DFT results

[Boltzmann equation in the hybrid HSE06] CuSi2O5 (space group Pnma), temperature: 300: HSE06-BTE average phonon linewidth normalized by frequency at 300 K = 3.09 %, off-diagonal fraction κOD/κL at 300 K from phonon Boltzmann transport at the HSE06 level = 15.53 %
[Boltzmann equation in the hybrid HSE06] CuCmO2 (space group P63/mmc), temperature: 300, grain: 50: HSE06-BTE average phonon linewidth normalized by frequency at 300 K = 2.95 %, off-diagonal fraction κOD/κL at 300 K from phonon Boltzmann transport at the HSE06 level = 0.94 %
[Boltzmann equation in the hybrid HSE06] VMg4O5 (space group I4/mmm), temperature: 300: HSE06-BTE average phonon linewidth normalized by frequency at 300 K = 0.82 %, off-diagonal fraction κOD/κL at 300 K from phonon Boltzmann transport at the HSE06 level = 1.68 %
[Boltzmann equation in the hybrid HSE06] CrAlF6 (space group R-3), temperature: 300: HSE06-BTE average phonon linewidth normalized by frequency at 300 K = 1.42 %, off-diagonal fraction κOD/κL at 300 K from phonon Boltzmann transport at the HSE06 level = 3.47 %
[Boltzmann equation in the hybrid HSE06] AgCs2SbTe4 (space group Fddd), temperature: 300: HSE06-BTE average phonon linewidth normalized by frequency at 300 K = 11.16 %
[Boltzmann equation in the hybrid HSE06] BaGe4O9 (space group P321): HSE06-BTE average phonon linewidth normalized by frequency at 300 K = 1.40 %
[Boltzmann equation in the hybrid HSE06] BeNiO2 (space group P3m1), temperature: 300, grain: 20: HSE06-BTE average phonon linewidth normalized by frequency at 300 K = 2.95 %, off-diagonal fraction κOD/κL at 300 K from phonon Boltzmann transport at the HSE06 level = 2.19 %
[Boltzmann equation in the hybrid HSE06] ZnMnS2 (space group I-42d), temperature: 300: HSE06-BTE average phonon linewidth normalized by frequency at 300 K = 1.85 %, off-diagonal fraction κOD/κL at 300 K from phonon Boltzmann transport at the HSE06 level = 1.54 %
[Boltzmann equation in the hybrid HSE06] MnPaCSb (space group P4/nmm), temperature: 300: HSE06-BTE average phonon linewidth normalized by frequency at 300 K = 1.09 %, off-diagonal fraction κOD/κL at 300 K from phonon Boltzmann transport at the HSE06 level = 1.26 %